DFT results

Si-Si bond cleavage in SiH2(OH)-SiF3 (a cluster model of silicon) by OH⁻ in aqueous solution, 3 further explicit waters, etchant at 1 mol/L, associative path; DLPNO-CCSD(T)/CBS//B3LYP-D4 plus ωB97M-V/SMD solvation (remark: this method missed its lab check); Gibbs free energy barrier at 25 °C (largest rise from the reactants or any preceding minimum): 55.3 kJ mol⁻¹; log10 of the reaction rate per bond in 1/s from the Eyring equation at 25 °C with 1 M etchant: 3.1
Si–O bond cleavage in SiF3-OAs(OH)2 (a cluster model of As-doped oxide) by HF2⁻ in aqueous solution, 3 further explicit waters, etchant at 1 mol/L, an alternative to the lowest path found, associative path; r²SCAN-D4/SMD//B3LYP-D4 (remark: this method missed its lab check); Gibbs free energy barrier at 25 °C (largest rise from the reactants or any preceding minimum): 23.3 kJ mol⁻¹
cleavage of the Ge–Si bond by aqueous F⁻ in the GeH2(OH)-SiH3 cluster model of SiGe, 3 further explicit waters, etchant at 1 mol/L, associative path; r²SCAN-D4/SMD//B3LYP-D4 (remark: this method missed its lab check; ωB97M-V's barriers for Ge and SiGe are far above those from measured etch rates); Gibbs free energy barrier at 25 °C (largest rise from the reactants or any preceding minimum): 133.5 kJ mol⁻¹; log10 of the reaction rate per bond in 1/s from the Eyring equation at 25 °C with 1 M etchant: -10.6
the aqueous cleavage of the Ta-O bond of TaO(OH)2-OTaO(OH)2 (a cluster model of Ta2O5) by HO2⁻ (keeping its O-O bond), 3 further explicit waters, etchant at 1 mol/L, a path on which the metal first binds the new group; LC-ωPBE-D3(BJ)/SMD//B3LYP-D4 (remark: this method missed its lab check; rough, as its top isn't a saddle; the metal has fewer neighbors than in many solids, so may react far more easily than its film; the metal may hold too few waters; ωB97M-V's barriers on metals are below measured ones; forms with a further bridge, which can be much lower, were left out); ΔG‡ at 25 °C (maximum rise in G from the reactants or any prior on- or off-path minimum): 63.1 kJ mol⁻¹; log10 of the reaction rate per bond in 1/s from the Eyring equation at 25 °C with 1 M etchant: 1.7
hydrolytic Si–N scission by liquid H2O in a SiF3-NHSiH3 cluster representing silicon nitride, 3 further explicit waters, in pure water, associative path; r²SCAN-D4/SMD//B3LYP-D4 (remark: this method missed its lab check; ωB97M-V's Si-N barriers are far below those from measured etch rates); Gibbs free energy barrier at 25 °C (largest rise from the reactants or any preceding minimum): 23.8 kJ mol⁻¹; log10 k (Eyring, per bond, k in s⁻¹, 25 °C, pure water): 8.6
aqueous reaction of HF with Si(NH2)2F–NHSiH3 (a molecular model of silicon nitride) to cleave the Si–N linkage, 2 further explicit waters, etchant at 1 mol/L, associative path; LC-ωPBE-D3(BJ)/SMD//B3LYP-D4 (remark: this method missed its lab check; probably overstates the barrier, as another protonated group would leave first; ωB97M-V's Si-N barriers are far below those from measured etch rates); Gibbs free energy barrier at 25 °C (largest rise from the reactants or any preceding minimum): 57.0 kJ mol⁻¹; log10 of the reaction rate per bond in 1/s from the Eyring equation at 25 °C with 1 M etchant: 2.8
Si–C bond cleavage by aqueous NH2O⁻ in the low-k organosilicate cluster model Si(OH)3-CH3, 3 further explicit waters, etchant at 1 mol/L, associative path; ωB97M-V/C-PCM//B3LYP-D4 (remark: this method missed its lab check; B3LYP-D4 and ωB97M-V disagree, so the saddle may be misplaced); Gibbs free energy barrier at 25 °C (largest rise from the reactants or any preceding minimum): 139.3 kJ mol⁻¹; log10 of the reaction rate per bond in 1/s from the Eyring equation at 25 °C with 1 M etchant: -11.6
aqueous cleavage of the Si-N bond of Si(SiH3)2(NH2)-NHSiH3 (a cluster model of silicon-rich nitride) by acid hydrolysis with H3O⁺, 3 further explicit waters, etchant at 1 mol/L, associative path; r²SCAN-D4/SMD//B3LYP-D4 (remark: this method missed its lab check; ωB97M-V's Si-N barriers are far below those from measured etch rates); Gibbs free energy barrier at 25 °C (largest rise from the reactants or any preceding minimum): 19.1 kJ mol⁻¹; log10 of the reaction rate per bond in 1/s from the Eyring equation at 25 °C with 1 M etchant: 9.5
aqueous cleavage of the Si-O bond of Si(OH)3-OAl(OH)3⁻ (a cluster model of a silicate of Al) by water, 3 further explicit waters, in pure water, an alternative to the lowest path found, associative path; ωB97M-V/C-PCM//B3LYP-D4 (remark: this method missed its lab check; the metal has fewer neighbors than in many solids, so may react far more easily than its film; the metal may hold too few waters; forms with a further bridge, which can be much lower, were left out); Gibbs free energy barrier at 25 °C (largest rise from the reactants or any preceding minimum): 119.3 kJ mol⁻¹
H3PO4-induced B–O bond rupture in aqueous solution for the borosilicate glass model BF2-OSi(OH)3, 3 further explicit waters, etchant at 1 mol/L, associative path; r²SCAN-D4/SMD//B3LYP-D4 (remark: this method missed its lab check; rough, as its top isn't a saddle); Gibbs free energy barrier at 25 °C (largest rise from the reactants or any preceding minimum): 71.2 kJ mol⁻¹; log10 of the reaction rate per bond in 1/s from the Eyring equation at 25 °C with 1 M etchant: 0.3
aqueous cleavage of the Si-O bond of Si(OH)2(O⁻)-OSiH3 (a cluster model of SiO2 in an alkali) by HF with H3O⁺, 3 further explicit waters, etchant at 1 mol/L, its parts already together, associative path; ωB97M-V/C-PCM//B3LYP-D4 (remark: this method missed its lab check); Gibbs free energy barrier at 25 °C (largest rise from the reactants or any preceding minimum): 37.3 kJ mol⁻¹; common logarithm of the transition-state theory (TST) rate per bond per second with 1 molar pre-associated etchant at 25 °C: 6.3
aqueous oxidation of the Si-Si bond of SiH2(OH)-Si(GeH3)3 (a cluster model of SiGe) by peracetic acid, 3 further explicit waters, etchant at 1 mol/L, an alternative to the lowest path found, multistep oxidation; r²SCAN-D4/SMD//B3LYP-D4 (remark: this method missed its lab check); Gibbs free energy barrier at 25 °C (largest rise from the reactants or any preceding minimum): 60.0 kJ mol⁻¹